DFT results

Compound	Space group	Case	Functional	Remark	Result
interstitial H near the interface of amorphous Al2O3 on amorphous SiO2	-	2.1 Å into the amorphous Al2O3 from interface 1, bonded to 1 O at charge +1, bonded to 2 Al at charge -1	HISS	one site in one model; its depth differs with its charge; the same calculation in HSE06 missed its lab check	disproportionation energy U_eff for 2 D^q → D^(q+1) + D^(q−1), q = 0 -3.05 eV
(0001) surface of LaF3	-	ligand transfer F* + Hacac → acac* + HF, which hands acac to a top La atom (originally bonded to 9 F), 1.33 nm² slab cell	rev-vdW-DF2//r2SCAN+rVV10	r2SCAN+rVV10 missed its lab check on barriers; a higher saddle may lie on the way; a lower path may exist; other bonds change too; the product has a lower form	highest overall barrier between any state and a later state, with the desorption step counted 1.56 eV
CH2NH* → CH2N* + H* on the Si-terminated C54-TiSi2(111) surface	-	-	harmonic transition-state theory on optB88-vdW//rev-vdW-DF2	the same calculation in rev-vdW-DF2 missed its lab check on barriers	log10(k1/s⁻¹), forward step, T = 200 °C 1.2; log10(k1/s⁻¹), forward step, T = 300 °C 3.4; log10(k1/s⁻¹), forward step, T = 400 °C 4.9; log₁₀(k_−1/s⁻¹), reverse step, per site with θ = 1 for each reacting adsorbate, T = 300 °C 4.3; log10 of the probability of reaction per surface impingement from the gas at 300 °C -0.3
4H-SiC	-	substitutional Sc impurity at the C site (ScC), 4H polytype, hexagonal C site, charge state +1, Sc relaxed off-center, resembling a vacancy-interstitial pair, free-carrier scattering neglected, defect concentration 1×10²⁰ cm⁻³, directionally averaged	r2SCAN + T-matrix and Boltzmann transport	this method missed its lab check on dopants that give free carriers; the defect's scattering is probably a little low	κph at T = 200 K 306 W/mK; κph at T = 400 K 126 W/mK; κph at T = 600 K 85.9 W/mK
alpha-Al2O3	R-3c	Sb on Al's site, charge -2, Sb relaxed off the site, no free-carrier scattering, 1e20 defects/cm³	PBEsol (partly with r2SCAN force constants) + T-matrix and Boltzmann transport	the same calculation in r2SCAN missed its lab check on dopants that give free carriers; the defect's scattering is probably a little low; the change in the bonds probably reaches beyond the atoms calculated	mean phonon-defect scattering rate τ⁻¹ at 2 THz from the force-constant perturbation VK alone 2.4 ns⁻¹; mean phonon-defect scattering rate τ⁻¹ at 3 THz from the force-constant perturbation VK alone 13 ns⁻¹; mean phonon-defect scattering rate τ⁻¹ at 4 THz from the force-constant perturbation VK alone 51 ns⁻¹; mean phonon-defect scattering rate τ⁻¹ at 6 THz from the force-constant perturbation VK alone 320 ns⁻¹; mean phonon-defect scattering rate τ⁻¹ at 8 THz from the force-constant perturbation VK alone 230 ns⁻¹; mean phonon-defect scattering rate τ⁻¹ at 12 THz from the force-constant perturbation VK alone 280 ns⁻¹
amorphous AlOF	-	ligand transfer F* + TiCl4 → Cl* + TiFCl3, which hands Cl to a top Al atom (originally bonded to 4 F and 2 O), 1.39 nm² slab cell	r2SCAN+rVV10	one site of one small amorphous model; the starting site has a lower form	zero-point energy correction to the activation barrier, relative to the adsorbed state 0.00 eV; zero-point energy correction to the transition-state energy, relative to the separated reactants 0.04 eV; zero-point correction to the adsorption energy before reaction 0.04 eV
amorphous 1:1:4 indium-gallium-zinc oxide	-	Zn atom (with a share of the trapped electrons; neighbours O at 1.91, 1.99 and 2.10 Å; nearest metal Zn at 2.42 Å; 1.83 Å from the defect) at an O vacancy (charge 0; the missing O was bonded to 1 In and 3 Zn; nearest metals Zn at 1.5 Å, Zn at 1.7 Å, Zn at 1.8 Å, In at 2.3 Å and Zn at 3.3 Å)	r²SCAN	a learned potential made the glass	s-electron gain inside the atomic sphere vs. the same atom with no defect 0.06
tetragonal Ti2Ag	No. 139	structure optimized with r2SCAN	r2SCAN + Boltzmann transport with a constant mean free path	this method missed its lab check	nH(295 K) from the magnitude of the mean Hall coefficient 4.97 ×10²² cm⁻³; Hall mobility at 295 K normalized to a 1 nm mean free path 0.859 cm² V⁻¹ s⁻¹
reaction MoN* → Mo* + N* on Mo/N-terminated β-Mo2N(001)	-	-	r2SCAN+rVV10//rev-vdW-DF2	this method puts whole depositions too far uphill	reaction energy with each species adsorbed separately 0.42 eV
β-Ga2O3 (C2/m) with Si on 1.67% of the Ga sites (6.3×10²⁰ cm⁻³)	-	periodic array of neutral dopants, site beside 4 O, at the undoped r2SCAN lattice, no spin-orbit coupling	LAK on r2SCAN geometries	not checked against measurements	VBM shift upon doping, with host-core alignment -0.018 eV; spectral weight retained by the valence band edge 97 %; Si character of the VBM 0.0 %; shift of the conduction band minimum on doping, referenced to the host atomic cores -0.024 eV; band-unfolding weight of the CBM state 100 %; percentage contribution of silicon to the conduction band minimum (CBM) 0.4 %
N-covered Ir(111) at a coverage of 5.2 N atoms/nm², starting from the clean surface	-	0.76 nm² slab cell	rev-vdW-DF2//r2SCAN+rVV10	r2SCAN+rVV10 missed its lab check on level shifts	vacuum level relative to the Fermi level 6.11 eV; modification-induced work function change, ΔΦ 0.34 eV
GaAs	-	diffusion of Ga-site Y via Ga vacancies, path: the lowest for long-range travel, charge -3	DD-r2SCAN	-	diffusion energy barrier 2.41 eV